compound; system; method; remark; doping-induced valence-band-edge shift ΔE_v for the lowest split component (majority spin) [eV]; spectral weight of the lowest majority-spin VBM-derived level [%]; ΔE_VBM (doped − undoped, 2nd-lowest sublevel, maj. spin) [eV]; majority-spin spectral weight of the second-lowest level of the split valence band edge [%]
2H-MoSe2:Fe (P63/mmc, [Fe] = 6.7×10²⁰ cm⁻³, 4.17% of Mo sites); bulk, neutral dopants in a periodic supercell, pristine r2SCAN+rVV10 lattice constants, C2v site symmetry, SOC neglected; TASK on r2SCAN+rVV10 geometries; "not checked against measurements; another form is close in energy, and other methods may prefer it"; -0.301; 34; 0.091; 58